Calculations on monoclinic Ag3 Bi1 Se4 (space group C2/m) with r2SCAN yield a volume of 23.3 Å^3/atom.

Calculations on a neutral S vacancy defect in rhombohedral Hf4 K1 S8 (space group R-3m) with r2SCAN+rVV10 yield a total magnetic moment change ΔM upon vacancy formation of 0.00 Bohr magnetons.

With r2SCAN, we obtain for Rh6In5Ga (space group Cmmm) a volume of 16.0 Å^3/atom.

With r2SCAN, we obtain for monoclinic Fe1 Li8 Mg7 O16 Rb8 (space group Cm) (remark: the magnetic order is undecided) a net spin moment of 0.10 μB per atom.

With G0W0 from r2SCAN, before the exciton, we obtain for orthorhombic Ba3 O7 Sr4 (space group Immm) a calculated E_g (G0W0, no excitonic correction) of 4.48 eV.

With r2SCAN+U, we obtain for monoclinic Cr1 Ni7 O48 Ta16 (space group C2/m) (remark: the magnetic order is undecided) a maximum atomic magnetic moment μ_max of 2.95 Bohr magnetons, a net magnetization of 0.03 T and a FM stabilisation energy against the most favourable competing order of -11 meV per magnetic atom.

Calculations on tetragonal Mo2 Ti2 V1 (110) (space group I4/mmm) (slab: large) with the study of adsorption in BEEF-vdW (on RPBE's structures) yield a BEEF-vdW ensemble spread of the H* binding energy of 0.06 eV.

Calculations on Cu2SiSe3 (space group Cc) with r2SCAN yield a lowest antisite pair formation energy of 1.73 eV.

Calculations on cubic Fe1 Ni7 (111) (space group Fm-3m) with r2SCAN (remark: on the FeNi3 side of (111), next to Fe and Ni) yield a CO2 dissociated-state energy with the fragments next to each other (r2SCAN meta-GGA) of -0.63 eV.

With r2SCAN, we obtain for monoclinic dithallium trisulfide (Tl2S3) (space group C2/c) a crystal density of 6.43 g cm⁻³, a formation energy ΔE_cp relative to the most competing phases of 97 meV atom⁻¹ and an atomization energy per atom of 2.77 eV/atom.

With r2SCAN, we obtain for the (114) surface of KPrMo2O8 (space group I-4) a specific surface energy of 0.61 J m⁻².

Calculations on orthorhombic Cd2 In2 O5 (space group Ima2) with r2SCAN yield a K_0 of 132 GPa.

With r2SCAN, we obtain for hexagonal B1 Si2 Ti6 (space group P-62m) a formation enthalpy of -0.69 eV/atom.

With r2SCAN, we obtain for tetragonal Hf5 N4 (space group I4/m) a crystal density of 13.64 g cm⁻³, a formation energy ΔE_cp relative to the most competing phases of 42 meV atom⁻¹, an atomization energy per atom of 7.43 eV/atom and a DOS at the Fermi level of 0.46 per eV per atom.

Calculations on antiperovskite La3InN (space group Pm-3m) with r2SCAN+rVV10 yield a formation enthalpy of -1.06 eV/atom.

With evGW0 from r2SCAN, we obtain for monoclinic Cl1 O8 Pb2 Se2 V1 (space group P21) a smallest direct gap from eigenvalue self-consistent GW0 of 3.78 eV.

Calculations on triclinic Ag1 P8 S32 Sn8 Tl7 (space group P1) with HSEsol yield a bandgap calculated with spin–orbit coupling (SOC) of 2.10 eV, a crystal density of 4.56 g cm⁻³ and a formation energy ΔE_cp relative to the most competing phases of 14 meV atom⁻¹.

Calculations on trigonal Ca1 N2 Zn2 (space group P-3m1) (elements: metals) with r2SCAN yield a lowest antisite pair formation energy of 3.09 eV.

Calculations on TbBi2O4Cl (space group P4/mmm) with r2SCAN+D4 yield a shear modulus of 43 GPa and a Young's modulus (Y) of 109 GPa.

With r2SCAN+rVV10, we obtain for monoclinic Ca3 Mg1 Sn3 (space group C2/m) a volume of 28.7 Å^3/atom.

With r2SCAN+rVV10, we obtain for cubic C3 Sc4 (100) (space group I-43d) a workfunction of 2.67 eV.

With r2SCAN, we obtain for orthorhombic Ga3 Ti2 Zn1 (131) (space group Cmmm) (remark: on (131), with the saddle 0.21 eV below the gas) a H2O dissociation barrier starting from the gas-phase molecule at the r2SCAN level of 0.00 eV.

With G0W0 with the Bethe-Salpeter equation (from r2SCAN), we obtain for thenardite-type cadmium orthosilicate a G0W0-BSE energy of the first direct exciton of 3.61 eV and a calculated binding energy of the exciton associated with the optical gap of 0.33 eV.

With r2SCAN+rVV10, we obtain for monoclinic Cd3 S2 Te1 (010) (space group Cc) a specific surface energy of 0.44 J m⁻².

Calculations on a neutral N vacancy defect in tetragonal Hf1 N5 Y4 (space group I4) (N-rich) with r2SCAN yield an energy of formation of 4.24 eV.

Calculations on monoclinic S1 Ta1 Te1 (space group P21/m) with r2SCAN+rVV10 yield a volume of 23.3 Å^3/atom.

With r2SCAN, we obtain for monoclinic Cu3 Li1 O6 Ru2 (13-1) (space group C2/m) a specific surface energy of 1.04 J m⁻².

Calculations on trigonal Bi2 Pb5 S8 (0001) (space group P-3m1) with r2SCAN yield a specific surface energy of 0.03 J m⁻².

Calculations on tetragonal Mn2 Nb1 Pd9 (space group P4/mmm) with r2SCAN yield a volume of 15.0 Å^3/atom.

Calculations on tetragonal hafnium germanate (HfGeO4) (space group I41/a) with PBE0 yield a calculated E_g^dir of 7.16 eV, a crystal density of 8.46 g cm⁻³ and a formation energy ΔE_cp relative to the most competing phases of -20 meV atom⁻¹.

With r2SCAN, we obtain for orthorhombic Al2 Ni1 Yb1 (space group Cmcm) an elongation of the equilibrium crystal shape of 1.02, a flatness of the minimum-surface-energy crystal shape of 1.25, an average surface energy γ_avg of the Wulff particle of 1.413 J m⁻², a formation energy ΔE_f for a 5 nm crystallite of -0.391 eV/atom and a sphericity of the equilibrium crystal shape of 0.95.

Calculations on tetragonal Bi1 Ca1 F1 Se2 (space group P4/nmm) with HSE06+D3 yield a formation enthalpy of -1.87 eV/atom.